Calculated properties

| Compound | Space group | experiment | Theory | Result |
|---|---|---|---|---|
| Y2Te3 | C2/c | - | r2SCAN shifted to the HSE06 gap+SOC | n_∞ 2.92; electronic part of the relative permittivity (ε_el) 8.54; RI at 589 nm 3.99; long-wavelength refractive-index anisotropy 0.048; optical anisotropy Δn (589 nm) 0.185; direct absorption edge (α = 1 μm⁻¹) 1.77 eV |
| RhICl2 | C2/m | - | r2SCAN+rVV10 shifted to the HSE06 gap | n_∞ 2.48; electronic part of the relative permittivity (ε_el) 6.17; RI at 589 nm 2.76; long-wavelength refractive-index anisotropy 0.355; optical anisotropy Δn (589 nm) 0.474; direct absorption edge (α = 1 μm⁻¹) 2.51 eV |
| Br₉Cr₂NaRb₃ | No. 164 | - | r2SCAN+U+rVV10 shifted to the HSE06 gap | n_∞ 2.88; electronic part of the relative permittivity (ε_el) 8.28; RI at 589 nm 1.90; long-wavelength refractive-index anisotropy 1.653; optical anisotropy Δn (589 nm) 1.011; direct absorption edge (α = 1 μm⁻¹) 0.43 eV |
| CeCs₂Cu₃F₁₂ | No. 166 | - | r2SCAN shifted to the HSE06 gap | n_∞ 1.57; electronic part of the relative permittivity (ε_el) 2.46; RI at 589 nm 1.60; long-wavelength refractive-index anisotropy 0.045; optical anisotropy Δn (589 nm) 0.035; Abbe value 18 |
| F₆PdRh | No. 148 | - | r2SCAN shifted to the HSE06 gap | n_∞ 2.65; electronic part of the relative permittivity (ε_el) 7.03; RI at 589 nm 2.54; long-wavelength refractive-index anisotropy 0.814; optical anisotropy Δn (589 nm) 1.501; direct absorption edge (α = 1 μm⁻¹) 1.60 eV |
| CH₅ClNO₃PZn | No. 14 | - | r2SCAN+rVV10 shifted to the HSE06 gap | n_∞ 1.63; electronic part of the relative permittivity (ε_el) 2.66; RI at 589 nm 1.65; long-wavelength refractive-index anisotropy 0.016; optical anisotropy Δn (589 nm) 0.017; Abbe value 62 |
| Ca₃Fe₂O₁₂W₂ | No. 6 | - | r2SCAN+U shifted to the HSE06 gap | n_∞ 2.21; electronic part of the relative permittivity (ε_el) 4.89; RI at 589 nm 2.31; long-wavelength refractive-index anisotropy 0.010; optical anisotropy Δn (589 nm) 0.014; Abbe value 15 |
| RbVBrCl4 | C2/m | - | r2SCAN+U+rVV10 shifted to the HSE06 gap | n_∞ 1.79; electronic part of the relative permittivity (ε_el) 3.22; RI at 589 nm 1.90; long-wavelength refractive-index anisotropy 0.099; optical anisotropy Δn (589 nm) 0.165; direct absorption edge (α = 1 μm⁻¹) 2.43 eV |
| BiInTeO6 | P-31c | - | r2SCAN shifted to the HSE06 gap | n_∞ 2.11; electronic part of the relative permittivity (ε_el) 4.46; RI at 589 nm 2.19; long-wavelength refractive-index anisotropy 0.032; optical anisotropy Δn (589 nm) 0.028; Abbe value 20 |
| C28H36S2 | P-1 | - | r2SCAN+rVV10 shifted to the HSE06 gap | n_∞ 1.83; electronic part of the relative permittivity (ε_el) 3.34; RI at 589 nm 1.90; long-wavelength refractive-index anisotropy 0.411; optical anisotropy Δn (589 nm) 0.522; Abbe value 13 |
| potassium tetracyanocuprate(I) | No. 161 | refractive index 1.5215 (at 589 nm, 298 K) | r2SCAN shifted to the HSE06 gap | n_∞ 1.62; electronic part of the relative permittivity (ε_el) 2.64; RI at 589 nm 1.65; long-wavelength refractive-index anisotropy 0.015; optical anisotropy Δn (589 nm) 0.017; Abbe value 33 |
| AlCrIn₂O₆ | No. 146 | - | r2SCAN+U shifted to the HSE06 gap | n_∞ 2.01; electronic part of the relative permittivity (ε_el) 4.03; RI at 589 nm 2.05; long-wavelength refractive-index anisotropy 0.053; optical anisotropy Δn (589 nm) 0.057; Abbe value 34 |
| Cl₂FOP | No. 14 | - | r2SCAN+rVV10 shifted to the HSE06 gap | n_∞ 1.61; electronic part of the relative permittivity (ε_el) 2.58; RI at 589 nm 1.62; long-wavelength refractive-index anisotropy 0.034; optical anisotropy Δn (589 nm) 0.036; Abbe value 57 |
| Tl2PbNpS4 | P2/m | - | r2SCAN+rVV10 shifted to the HSE06 gap | n_∞ 2.85; electronic part of the relative permittivity (ε_el) 8.11; RI at 589 nm 3.15; long-wavelength refractive-index anisotropy 0.061; optical anisotropy Δn (589 nm) 0.138; direct absorption edge (α = 1 μm⁻¹) 1.79 eV |
| C₁₀H₁₀O₅Pb | No. 2 | - | r2SCAN+rVV10 shifted to the HSE06 gap | n_∞ 1.79; electronic part of the relative permittivity (ε_el) 3.22; RI at 589 nm 1.83; long-wavelength refractive-index anisotropy 0.172; optical anisotropy Δn (589 nm) 0.192; Abbe value 29 |
| K₂NaO₄Pa | No. 10 | - | r2SCAN shifted to the HSE06 gap | n_∞ 1.75; electronic part of the relative permittivity (ε_el) 3.05; RI at 589 nm 1.77; long-wavelength refractive-index anisotropy 0.122; optical anisotropy Δn (589 nm) 0.129; Abbe value 45 |
| AcBr₆LiNa₂ | No. 146 | - | r2SCAN+rVV10 shifted to the HSE06 gap | n_∞ 1.77; electronic part of the relative permittivity (ε_el) 3.13; RI at 589 nm 1.80; long-wavelength refractive-index anisotropy 0.006; optical anisotropy Δn (589 nm) 0.007; Abbe value 33 |
| Cr₂K₂O₈Sr | No. 166 | - | r2SCAN shifted to the HSE06 gap | n_∞ 1.94; electronic part of the relative permittivity (ε_el) 3.78; RI at 589 nm 2.01; long-wavelength refractive-index anisotropy 0.009; optical anisotropy Δn (589 nm) 0.012; Abbe value 20 |
| Br₅MgMnTl | No. 15 | - | r2SCAN+U+rVV10 shifted to the HSE06 gap | n_∞ 1.92; electronic part of the relative permittivity (ε_el) 3.67; RI at 589 nm 1.97; long-wavelength refractive-index anisotropy 0.051; optical anisotropy Δn (589 nm) 0.058; Abbe value 25 |
| C3H7ClN6 | C2/m | - | r2SCAN+rVV10 shifted to the HSE06 gap | n_∞ 1.75; electronic part of the relative permittivity (ε_el) 3.07; RI at 589 nm 1.79; long-wavelength refractive-index anisotropy 0.349; optical anisotropy Δn (589 nm) 0.382; Abbe value 30 |
| Bi₃Cl₂LiO₄ | No. 38 | - | r2SCAN shifted to the HSE06 gap | n_∞ 2.17; electronic part of the relative permittivity (ε_el) 4.71; RI at 589 nm 2.24; long-wavelength refractive-index anisotropy 0.113; optical anisotropy Δn (589 nm) 0.126; Abbe value 22 |
| GeNaNpO₅ | No. 15 | - | r2SCAN shifted to the HSE06 gap | n_∞ 1.86; electronic part of the relative permittivity (ε_el) 3.45; RI at 589 nm 1.90; long-wavelength refractive-index anisotropy 0.085; optical anisotropy Δn (589 nm) 0.094; Abbe value 30 |
| strontium stannate | No. 74 | - | r2SCAN shifted to the HSE06 gap | n_∞ 1.92; electronic part of the relative permittivity (ε_el) 3.69; RI at 589 nm 1.96; long-wavelength refractive-index anisotropy 0.020; optical anisotropy Δn (589 nm) 0.021; Abbe value 33 |
| C12H11BrO2 | P21 | - | r2SCAN+rVV10 shifted to the HSE06 gap | n_∞ 1.75; electronic part of the relative permittivity (ε_el) 3.08; RI at 589 nm 1.80; long-wavelength refractive-index anisotropy 0.158; optical anisotropy Δn (589 nm) 0.186; Abbe value 25 |
| Al₂EuO₈Si₂ | No. 165 | - | r2SCAN shifted to the HSE06 gap | n_∞ 1.56; electronic part of the relative permittivity (ε_el) 2.44; RI at 589 nm 1.58; long-wavelength refractive-index anisotropy 0.005; optical anisotropy Δn (589 nm) 0.005; Abbe value 56 |
| sodium stannate | No. 15 | - | r2SCAN shifted to the HSE06 gap | n_∞ 1.77; electronic part of the relative permittivity (ε_el) 3.12; RI at 589 nm 1.80; long-wavelength refractive-index anisotropy 0.043; optical anisotropy Δn (589 nm) 0.047; Abbe value 35 |
| Pd(NO3)2·2H2O | P21/c | - | r2SCAN+rVV10 shifted to the HSE06 gap | n_∞ 1.75; electronic part of the relative permittivity (ε_el) 3.05; RI at 589 nm 1.78; long-wavelength refractive-index anisotropy 0.218; optical anisotropy Δn (589 nm) 0.239; Abbe value 31 |
| BCa₂FN₂ | No. 62 | - | r2SCAN shifted to the HSE06 gap | n_∞ 1.87; electronic part of the relative permittivity (ε_el) 3.50; RI at 589 nm 1.92; long-wavelength refractive-index anisotropy 0.191; optical anisotropy Δn (589 nm) 0.219; Abbe value 27 |
| AmO₉Ra₃Sc₂ | No. 164 | - | r2SCAN shifted to the HSE06 gap | n_∞ 2.22; electronic part of the relative permittivity (ε_el) 4.91; RI at 589 nm 2.28; long-wavelength refractive-index anisotropy 0.065; optical anisotropy Δn (589 nm) 0.294; direct absorption edge (α = 1 μm⁻¹) 1.74 eV |
| Cl₆Na₂Pa | No. 136 | - | r2SCAN+rVV10 shifted to the HSE06 gap | n_∞ 1.64; electronic part of the relative permittivity (ε_el) 2.70; RI at 589 nm 1.66; long-wavelength refractive-index anisotropy 0.019; optical anisotropy Δn (589 nm) 0.020; Abbe value 46 |
| C₁₃H₁₄O₄ | No. 2 | - | r2SCAN+rVV10 shifted to the HSE06 gap | n_∞ 1.61; electronic part of the relative permittivity (ε_el) 2.60; RI at 589 nm 1.63; long-wavelength refractive-index anisotropy 0.128; optical anisotropy Δn (589 nm) 0.139; Abbe value 49 |
| In₂O₅Ra₂ | No. 46 | - | r2SCAN shifted to the HSE06 gap | n_∞ 2.04; electronic part of the relative permittivity (ε_el) 4.14; RI at 589 nm 2.15; long-wavelength refractive-index anisotropy 0.094; optical anisotropy Δn (589 nm) 0.107; direct absorption edge (α = 1 μm⁻¹) 2.46 eV |